Calculated properties

Crystal  Case  Method  Frequency below which heat is carried (50%) [cm-1]  Frequency below which heat is carried (90%) [cm-1]
Na4Ga3Ge3O12Cl sodalite  T = 600 K  r2SCAN  39  96